Computed values

crystal	symmetry	method	formation energy from the elements [eV/atom]
Lu3FeSb	Pm-3m	DFT-r2SCAN	-0.1
CaRhP	I4_1md	MACE-MPA-0 (machine-learned potential)	-1.0